We ran HSE06 on r2SCAN geometries on an O atom (neighbours Ga at 1.89 Å (which has 5 O), In at 2.14 Å (6 O), In at 2.24 Å (4 O), In at 2.28 Å (6 O); 2.93 Å from the defect) at an O vacancy holding one H (charge 0; as H on metal; the missing O was bonded to 2 In and 1 Zn; nearest metals In at 1.9 Å, In at 2.1 Å, Zn at 2.1 Å, Ga at 3.3 Å and Zn at 3.4 Å) in amorphous InGaZnO4 (cooled at 3 K/ps) (remark: a learned potential made the glass; it may ionize in a larger cell; this form is never the stable one in HSE06) and found that its integrated s spin density within the atom's PAW sphere is 0.007 electrons and its p-projected spin density integrated over the atomic PAW sphere is 0.032 electrons.
We ran optB86b-vdW on r2SCAN geometries on vacancy-mediated Os diffusion in trimolybdenum silicide in Pm-3n (Mo sublattice, paired with V_Mo, rich limits at the elemental references or the onset of spontaneous vacancy formation, other compounds not considered) (remark: the same calculation in r2SCAN missed its lab check; an upper bound; diffusion in real samples may be far faster) and found that its activation energy of diffusion with equilibrium vacancies, Mo-rich is 4.55 eV and its activation energy of diffusion with equilibrium vacancies, Si-rich is 4.15 eV.
When H2(ad) → 2 H(ad) on the hfac-precovered Ir(211) surface, 2.2 hfac per nm² (1.82 nm² cell, hfac: hexafluoroacetylacetonate) is calculated with optB88-vdW//rev-vdW-DF2 (remark: the same calculation in rev-vdW-DF2 missed its lab check on clean surfaces' barriers; the saddle is mainly another motion than the bond's breaking; the clean surface's value is doubtful; the clean surface's cell may differ in width), the ΔETS relative to the clean surface (gas-phase reference for both) is -0.27 eV.
When the gas-phase abstraction B(CH3)3 + Cl → B(CH2)(CH3)2 + HCl is calculated with CCSD(T)//ωB97X-D3(BJ) (remark: the same calculation in ωB97M-V missed its lab check on activation energies; a lower saddle may exist), the H(TS) − H(separated reactants) at 298 K on the doublet (S = 1/2) surface is -12.2 kJ/mol.
When a Ga atom (bonded to 4 O; 3.39 Å from the defect) at interstitial H (charge -1; as H on metal; nearest metals In at 1.7 Å, In at 2.7 Å, In at 2.9 Å, In at 3.3 Å and In at 3.4 Å) in amorphous indium gallium oxide with an atomic In:Ga ratio of 2:1 is calculated with HSE06 on r2SCAN geometries (remark: such values missed their lab check; a learned potential made the glass; usually not the lowest form at this charge; includes a lasting rearrangement of the glass), the ⁷¹Ga quadrupolar coupling constant C_Q is -16.9 MHz.
When a Ga atom (bonded to 5 O; 3.62 Å from the defect) at an O vacancy (charge +2; the missing O was bonded to 3 Ga; nearest metals Ga at 1.6 Å, Ga at 2.0 Å, Ga at 2.1 Å, In at 2.9 Å and Ga at 3.6 Å) in amorphous In-Ga oxide (In:Ga = 1:5) is calculated with HSE06 on r2SCAN geometries (remark: such values missed their lab check; a learned potential made the glass), the ⁷¹Ga quadrupolar coupling constant C_Q is -19.1 MHz.
When an O atom (bonded to 3 Ga; 3.19 Å from the defect) at an O vacancy holding one H (charge -1; as H on metal; the missing O was bonded to 3 Ga; nearest metals Ga at 1.6 Å, Ga at 1.7 Å, Ga at 2.2 Å, Ga at 3.2 Å and Ga at 3.3 Å) in amorphous gallium zinc oxide with an atomic Ga:Zn ratio of 5:1 is calculated with LAK on r2SCAN geometries (remark: such values missed their lab check; a learned potential made the glass; metals trap two of the electrons), the C_Q(¹⁷O) is 5.28 MHz.
We ran LAK on r2SCAN geometries on an O atom (bonded to 3 In; 3.15 Å from the defect) at interstitial H (charge -1; as H on metal; nearest metals In at 1.9 Å, In at 2.8 Å, In at 2.8 Å, In at 3.1 Å and In at 3.5 Å) in amorphous form of In2O3 (remark: such values missed their lab check; a learned potential made the glass; usually not the lowest form at this charge; the sign means little, as η is near 1) and found that its C_Q(¹⁷O) is -3.28 MHz.